Calculated properties

According to PBEsol ΔSCF on r2SCAN+rVV10 geometries, a surface Al atom (bonded to 5 O, and to O of the adsorbate; 1.6 Å below the adsorbate-free surface's top heavy atom) beside intact adsorbed acetylacetone (enol) on hydroxyl-covered α-Al2O3(1-102) bearing 4.1 bridging and 4.1 terminal OH per nm² (areal coverage of 0.82 per square nanometer) (remark: at best metastable, as a reacted form is lower) has a ΔBE(Al 2p3/2) vs. the substrate peak of 0.10 eV.